Computed values

ZnCd7Cu16Si8S32 (space group Cm, No. 8) (gap: HSE06, wavelength: 589, thickness: 500) was studied in r²SCAN with independent particles and HSE06's gap, where its spread of the onset of absorption between polarisations equals 0.18 eV, its absorption coefficient at 589 nm equals 0.00 per μm, its limiting solar efficiency of a film 500 nm thick equals 11.0 % and its electronic permittivity by independent particles equals 6.04.

GaSr3P3 (space group Cmce, No. 64) was studied in an optimally tuned hybrid (PBE-based, with a spin-orbit correction), where its computed excess of the least direct gap over the band gap, by the optimally tuned hybrid equals 0.00 eV.